Simulation summary

Calculations on Ce3Te4 (I-43d, no. 220) with HISS yield a magnetization M of 0.57 μB per atom.

Calculations on MgO12V5 (C2, no. 5) with r²SCAN yield a magnetization M of 0.17 μB per atom.

With PBEsol+SOC, we obtain for Al3CuPtRu (Pmm2, no. 25) a magnetization M of 0.11 μB per atom.

Calculations on C12H11Cl3CoN6 (P-1, no. 2) (at 2 GPa) with r²SCAN+rVV10 yield a magnetization M of 0.09 μB per atom.

Calculations on EuPd2Si2 (P4/nmm) with HSE yield a magnetization M of 1.42 μB per atom.

Calculations on AlNdSi2 (P-3m1, no. 164) (ε_biax = +2.4% in the (0001) plane, all other strains zero) with r²SCAN (remark: doubtful: the cell isn't fully relaxed) yield a magnetization M of 0.86 μB per atom.

Calculations on VSn3S7Te (P3m1) with LDA yield a magnetization M of 0.09 μB per atom.

With GGA-PBEsol, we obtain for CoNi5PdPt (P4/mmm, no. 123) a magnetization M of 0.71 μB per atom.

With r²SCAN+rVV10, we obtain for BFe2 (I4/mcm, no. 140) (+1.2% equibiaxial strain in (001)) a magnetization M of 1.55 μB per atom. Experiment gives unstrained BFe2 (I4/mcm) a saturation moment per atom of 1.27 μB (extrapolated to 0 K).

Calculations on Ni2Pt5RuTi2 (P4/mmm, no. 123) with N12 yield a magnetization M of 0.04 μB per atom.

Calculations on F6PdRu (P312, no. 149) with GGA-PBEsol yield a magnetization M of 0.06 μB per atom.

With r²SCAN, we obtain for FeNi4Pd2Pt (Pm, no. 6) a magnetization M of 0.94 μB per atom.

With r²SCAN, we obtain for Eu3SnTe5Zn (R3m, no. 160) (ε_biax = +3% in the (0001) plane, all other strains zero) a magnetization M of 2.10 μB per atom.

Calculations on AuCu4Er (F-43m, no. 216) with GGA-PBEsol yield a magnetization M of 0.41 μB per atom.

With GGA-PBEsol, we obtain for Fe7Re4RhSi4 (P-43m, no. 215) a magnetization M of 0.64 μB per atom.

With r²SCAN, we obtain for FeO4Zn3 (Amm2, no. 38) (up-up-down spin configuration) a magnetization M of 0.18 μB per atom.